Simulation summary

SnAlZn3Pt3 (Amm2, #38), at a pressure of 12 GPa | r²SCAN+rVV10 | density of states N(E) averaged over approximately EF ± 0.2 eV 0.263 states/eV per atom
Hf2Zr3TiN6 (P3m1), -3.6% biaxial strain in the (0001) plane | r²SCAN+rVV10 | density of states N(E) averaged over approximately EF ± 0.4 eV 0.307 states/eV per atom
PdCoRuSi6 (Imm2, #44) | PET-OMat-S (machine-learned potential) | B0 144 GPa
TaMoSe2Te2 (P3m1) | r²SCAN+D3(BJ) | mass per unit volume 8.020 g/cm^3 | mean nearest-neighbour distance 2.629 Å | length of lattice vector a 3.493 Å | unit-cell edge length c 13.52 Å | average Mo-site bond length (6 nearest neighbors) 2.640 Å